amorphous InGaZnO4 of low density (4.75 g/cm³), In atom (neighbours O at 2.10, 2.11, 2.28, 2.29 and 2.32 Å; H at 1.90 Å; nearest metal In at 3.00 Å; 1.9 Å from the defect) at an O vacancy holding one H (charge 0; as H on metal; the missing O was bonded to 2 In and 1 Zn; nearest metals In at 1.6 Å, Zn at 2.4 Å, In at 2.4 Å, Ga at 3.0 Å and In at 3.7 Å) by LAK on r2SCAN geometries (remark: not checked against measurements; a learned potential made the glass; it may ionize in a larger cell; the isotropic part lacks core polarization; this form is never the stable one in HSE06) → ¹¹⁵In Fermi contact hyperfine coupling 654 MHz, ¹¹⁵In hyperfine interaction along the principal axis of weakest coupling 629 MHz, principal value of A(¹¹⁵In) with the second-largest magnitude 631 MHz, largest-magnitude principal value of the ¹¹⁵In hyperfine tensor 703 MHz
RuTi (space group Pm-3m, cubic), Ir atom occupying a Ti lattice site (IrTi), chemical potentials bounded by the elemental phases or spontaneous vacancy formation, competing compounds not considered by PBEsol on r2SCAN geometries (remark: not checked against measurements) → heat of solution of bulk iridium at the Ru-rich limit 1.01 eV, heat of solution of bulk iridium at the Ti-rich limit 2.52 eV
a single Pt adatom at a B step (with a triangular microfacet) of Co(0001) by transition-state theory on RPBE (remark: the same calculation in r2SCAN+rVV10 missed its lab check on barriers; the adatom is metastable, as it's lower once it enters or rearranges the surface; the prefactor is assumed, and may be tenfold off) → step-edge exchange rate per path for adatom descent at 25 °C 1.6e+10 s⁻¹, step-edge exchange rate per path for adatom descent at 100 °C 4.1e+10 s⁻¹
aqueous-phase oxidation of In(OH)2(H2O)-AsH2 (a model cluster for InAs) with H2O2 at the In-As bond, 1 further explicit water, etchant at 1 mol/L, an alternative to the lowest path found, multistep oxidation by LC-ωPBE-D3(BJ)/SMD//B3LYP-D4 (remark: this method missed its lab check; the metal has fewer neighbors than in many solids, so may react far more easily than its film; the metal may hold too few waters; ωB97M-V's barriers on metals are below measured ones) → Gibbs free energy barrier at 25 °C (largest rise from the reactants or any preceding minimum) 140.1 kJ mol⁻¹